tetragonal Zr8In4GaSn3 in I4/mmm, no. 139 by vdW-DF2 (remark: doubtful) -> density of states within about 0.4 eV of the Fermi level 0.621 states/eV per atom
trigonal BaIrAlO6 in P-31m, no. 162 by N12 -> density of states within about 0.4 eV of the Fermi level 0.760 states/eV per atom, spin polarisation near the Fermi level -0.50 %, largest spin moment on one atom 0.117 μB, energy relative to the P312 order 197.6 meV/atom
HfZr7C4As in R3m by LAK -> density of states within about 0.4 eV of the Fermi level 0.347 states/eV per atom
tetragonal Ti8CoPd3 in P4/mmm, no. 123 by DFT (PBEsol) -> density of states within about 0.4 eV of the Fermi level 0.815 states/eV per atom, spin polarisation near the Fermi level -0.60 %, largest spin moment on one atom 0.487 μB
orthorhombic NbRuSi in Pnma, no. 62 by BEEF-vdW -> density of states within about 0.4 eV of the Fermi level 0.707 states/eV per atom
Sn3Pb3C4Ge2 in Pmm2 by r²SCAN+D3(BJ) -> density of states within about 0.4 eV of the Fermi level 0.139 states/eV per atom
monoclinic Cu2Al9 in P2_1/c, no. 14 by rSCAN -> density of states within about 0.4 eV of the Fermi level 0.316 states/eV per atom
trigonal Nb3Si5C8 in P3m1, no. 156, -1.2% [1-100] uniaxial strain by r2SCAN meta-GGA -> density of states within about 0.4 eV of the Fermi level 0.335 states/eV per atom, energy relative to the unstrained cell 1.953 meV/atom, uniaxial stress, positive in tension -4.368 GPa